We ran HSE06 ΔSCF on r²SCAN+rVV10 geometries on an S atom (bonded to H and C, and to Si of the surface) of intact adsorbed PhSH on dried amorphous SiO2 surface with strained, exposed Si and a free OH density of 1.4 nm⁻² (coverage 0.69 per nm²) (remark: its lab check passed, but had no case like this; one small patch, and a learned potential made the glass; the surface is metastable, as it has a lower form) and found that its core-level S 2p3/2 binding energy (from the vacuum level of the adsorbate-free surface, calibrated to one measured line) is 170.96 eV.
We ran PBEsol ΔSCF on r²SCAN+rVV10 geometries on an S atom (in C2H5S; bonded to C, and to 3 W of the surface) of the adsorbed product of the step EtSH → SEt* + H* (EtSH dissociates at a bond to H) on pristine W(110) (coverage 0.88 per nm²) (remark: its lab check passed, but had no case like this; the product may have lower forms) and found that its core-level S 2p3/2 binding energy (from the Fermi level, calibrated to one measured line) is 162.98 eV.
We ran RPBE ΔSCF on r²SCAN+rVV10 geometries on an S atom (in CH3S; bonded to C, and to 3 Mo of the surface) of reacted MeSH (split into CH3S (on Mo) and H (on Mo)) on Mo(110) with one threefold-site O atom per two top-layer Mo atoms (2×1 periodicity) (coverage 0.89 per nm²) (remark: its lab check passed, but had no case like this; other products may be lower) and found that its core-level S 2p3/2 binding energy (from the Fermi level, calibrated to one measured line) is 162.37 eV.
When an S atom (bonded to H and C) of gaseous methanethiol (MeSH) (isolated molecule) is calculated with r²SCAN ΔSCF on r²SCAN+rVV10 geometries, the core-level S 2p3/2 binding energy (from the vacuum level, calibrated to one measured line) is 169.46 eV, the core-level S 2p3/2 binding-energy shift (relative to S bonded to 2 H in gaseous H2S) is -0.74 eV, the initial-state part of the S 2p3/2 shift (relative to S bonded to 2 H in gaseous H2S) is -0.34 eV and the final-state (screening) part of the S 2p3/2 shift (relative to S bonded to 2 H in gaseous H2S) is -0.40 eV.
We ran r²SCAN ΔSCF on r²SCAN+rVV10 geometries on an S atom (bonded to 3 O and C) of intact adsorbed MeSO3H on hydroxylated monoclinic HfO2(-111), with 2.3 terminal OH and 2.3 bridging OH per nm² (coverage 0.76 per nm²) (remark: its lab check passed, but had no case like this; at best metastable, as a reacted form is lower) and found that its core-level S 2p3/2 binding energy (from the vacuum level of the adsorbate-free surface, calibrated to one measured line) is 175.13 eV.
When an S atom (bonded to 2 C) of gaseous dimethyl sulfide (Me2S) (isolated molecule) is calculated with HSE06 ΔSCF on r²SCAN+rVV10 geometries, the core-level S 2p3/2 binding energy (from the vacuum level, calibrated to one measured line) is 168.95 eV and the core-level S 2p3/2 binding-energy shift (relative to S bonded to 2 H in gaseous H2S) is -1.25 eV.
We ran r²SCAN ΔSCF on r²SCAN+rVV10 geometries on an S atom (in F3S; bonded to 3 F, and to Rh of the surface) of reacted SF6 (split into F3S (on Rh) and 3 × F (on Rh)) on pristine Rh(111) (coverage 1.01 per nm²) (remark: its lab check passed, but had no case like this; other products may be lower) and found that its core-level S 2p3/2 binding energy (from the Fermi level, calibrated to one measured line) is 167.62 eV.
We ran PBEsol ΔSCF on r²SCAN+rVV10 geometries on an S atom (in CH3O3S; bonded to 3 O and C) of the adsorbed product of the step OH* + MeSO3H → O3SMe* + H2O on hydroxylated MgO(111), with 13.1 bridging OH per nm² (coverage 1.09 per nm²) (remark: its lab check passed, but had no case like this; the product may have lower forms) and found that its core-level S 2p3/2 binding energy (from the vacuum level of the adsorbate-free surface, calibrated to one measured line) is 171.34 eV.
When an S atom (in SH; bonded to H, and to Si of the surface) of reacted H2S (split into SH (on Si) and H (on Si)) on bare Si(100) slab with p(2×2) dimer buckling (coverage 0.85 per nm²) is calculated with HSE06 ΔSCF on r²SCAN+rVV10 geometries (remark: its lab check passed, but had no case like this; other products may be lower), the core-level S 2p3/2 binding energy (from the vacuum level of the adsorbate-free surface, calibrated to one measured line) is 167.12 eV.
When an S atom (in CH3O3S; bonded to 3 O and C) of the adsorbed product of the step OH* + MeSO3H → O3SMe* + H2O on hydroxylated cubic bixbyite In2O3(111) (3.4 bridging OH/nm²) (coverage 0.56 per nm²) is calculated with PBEsol ΔSCF on r²SCAN+rVV10 geometries (remark: its lab check passed, but had no case like this; the product may have lower forms), the core-level S 2p3/2 binding energy (from the vacuum level of the adsorbate-free surface, calibrated to one measured line) is 172.89 eV.
When an S atom (in CH3O2S; bonded to 2 O and C, and to Ru of the surface) of reacted MeSO3H (split into CH3O2S (on Ru) and OH (on Ru)) on pristine Ru(0001) (coverage 0.99 per nm²) is calculated with r²SCAN ΔSCF on r²SCAN+rVV10 geometries (remark: its lab check passed, but had no case like this; other products may be lower), the core-level S 2p3/2 binding energy (from the Fermi level, calibrated to one measured line) is 166.25 eV.
We ran r²SCAN ΔSCF on r²SCAN+rVV10 geometries on an S atom (in SH; bonded to H, and to Al of the surface) of reacted H2S (split into SH (on Al) and H (on O)) on bare α-Al2O3(0001) (coverage 0.73 per nm²) (remark: its lab check passed, but had no case like this; other products may be lower) and found that its core-level S 2p3/2 binding energy (from the vacuum level of the adsorbate-free surface, calibrated to one measured line) is 166.95 eV.